[rigid-ion Morse (force field)] scandium orthoaluminate (R32, no. 155), +1% axial strain in the [0001] direction: energy relative to the unstrained cell = 0.917 meV/atom, uniaxial stress, positive in tension = 2.916 GPa
[PBEsol] SnGe2SiO8 (P2/m, no. 10), -1% (001) biaxial strain: energy relative to the unstrained cell = 2.223 meV/atom, mean in-plane stress, positive in tension = -3.461 GPa
[SevenNet-l3i5 (machine-learned potential)] InSc5N6 (C2/m, no. 12), -0.5% (001) biaxial strain: energy relative to the unstrained cell = 0.703 meV/atom, mean in-plane stress, positive in tension = -1.938 GPa
[PET-OMAD-S+D3(BJ) (machine-learned potential)] SnHfS2Se2 (Pm, no. 6), +2.4% (100) biaxial strain: energy relative to the unstrained cell = 10.11 meV/atom, mean in-plane stress, positive in tension = 2.911 GPa